DFT results

DFT (r2SCAN) run on MgMoN2 (P63/mmc) finished: band gap's slope at 300 K (by vibrations at a fixed lattice) = -0.12 meV/K, band gap's zero point shift (by vibrations at a fixed lattice) = -79 meV, band gap's shift at 300 K (by vibrations at a fixed lattice) = -97 meV
DFT (r2SCAN) run on CaGeO3 wollastonite (P-1) finished: band gap's slope at 300 K (by thermal expansion) = -0.05 meV/K, band gap's zero point shift (by thermal expansion) = -23 meV, band gap's shift at 300 K (by thermal expansion) = -29 meV
DFT (r2SCAN) run on InGe2TaO8 (I-4m2) finished: band gap's slope at 300 K = -0.89 meV/K, band gap's zero point shift = -554 meV, band gap's shift at 300 K = -698 meV, band gap's change from 0 to 300 K = -144 meV, mean electronic permittivity = 4.30
DFT (r2SCAN) run on α-Ga2O3 (R-3c) finished: band gap's slope at 300 K = -0.81 meV/K, band gap's zero point shift = -526 meV, band gap's shift at 300 K = -645 meV, band gap's change from 0 to 300 K = -119 meV, mean electronic permittivity = 4.00 [lab value: electronic permittivity = 3.69 (α, corundum)]
DFT (r2SCAN) run on AgCuCdSiTe4 (I-4) finished: band gap's slope at 300 K = -0.21 meV/K, band gap's zero point shift = -36 meV, band gap's shift at 300 K = -78 meV, band gap's change from 0 to 300 K = -42 meV, mean electronic permittivity = 10.30
DFT (r2SCAN) run on pyrochlore Sc2Si2O7 finished: band gap's slope at 300 K (by vibrations at a fixed lattice) = -0.75 meV/K, band gap's zero point shift (by vibrations at a fixed lattice) = -780 meV, band gap's shift at 300 K (by vibrations at a fixed lattice) = -874 meV
DFT (r2SCAN) run on scheelite-type YVO4 (I41/a) finished: band gap's slope at 300 K = -0.77 meV/K, band gap's zero point shift = -617 meV, band gap's shift at 300 K = -731 meV, band gap's change from 0 to 300 K = -114 meV, mean electronic permittivity = 4.60
DFT (r2SCAN) run on tetragonal PbTiO3 (P4mm) finished: band gap's slope at 300 K (by vibrations at a fixed lattice) = -0.40 meV/K, band gap's zero point shift (by vibrations at a fixed lattice) = -284 meV, band gap's shift at 300 K (by vibrations at a fixed lattice) = -361 meV
DFT (r2SCAN) run on LiAlMo2O8 (P-1) finished: band gap's slope at 300 K (by thermal expansion) = 0.12 meV/K, band gap's zero point shift (by thermal expansion) = 21 meV, band gap's shift at 300 K (by thermal expansion) = 52 meV
DFT (r2SCAN) run on ordered Ga0.25Al0.75As (P-43m) finished: band gap's slope at 300 K (by vibrations at a fixed lattice) = -0.32 meV/K, band gap's zero point shift (by vibrations at a fixed lattice) = -60 meV, band gap's shift at 300 K (by vibrations at a fixed lattice) = -125 meV
DFT (r2SCAN) run on Zn2Mo3O8 (P63mc) finished: band gap's slope at 300 K (by thermal expansion) = 0.00 meV/K, band gap's zero point shift (by thermal expansion) = -1 meV, band gap's shift at 300 K (by thermal expansion) = 0.00 meV
DFT (r2SCAN) run on chalcopyrite In0.5Ga0.5P finished: band gap's slope at 300 K = -0.38 meV/K, band gap's zero point shift = -86 meV, band gap's shift at 300 K = -156 meV, band gap's change from 0 to 300 K = -70 meV, mean electronic permittivity = 9.60
DFT (r2SCAN) run on SiB3 (Imma) finished: band gap's slope at 300 K (by thermal expansion) = 0.05 meV/K, band gap's zero point shift (by thermal expansion) = 32 meV, band gap's shift at 300 K (by thermal expansion) = 39 meV
DFT (r2SCAN) run on Ga2TeS2 (I41md) finished: band gap's slope at 300 K (by thermal expansion) = 0.01 meV/K, band gap's zero point shift (by thermal expansion) = 4 meV, band gap's shift at 300 K (by thermal expansion) = 10 meV
DFT (r2SCAN) run on CuBS2 (I-42d) finished: band gap's slope at 300 K (by vibrations at a fixed lattice) = -0.14 meV/K, band gap's zero point shift (by vibrations at a fixed lattice) = -93 meV, band gap's shift at 300 K (by vibrations at a fixed lattice) = -111 meV
DFT (r2SCAN) run on stannite Cu2ZnSiTe4 finished: band gap's slope at 300 K (by thermal expansion) = -0.06 meV/K, band gap's zero point shift (by thermal expansion) = -9 meV, band gap's shift at 300 K (by thermal expansion) = -21 meV